Calculated properties

At the r²SCAN with semicore states level, an In atom (bonded to 4 O at 2.00 to 2.08 Å) in amorphous InGaZnO4 of low density (4.75 g/cm³) (defect-free, quenched sample 1) (remark: such values missed their lab check, which had only other elements; a learned potential made the glass) shows a quadrupole coupling C_Q of ¹¹⁵In of -306 MHz.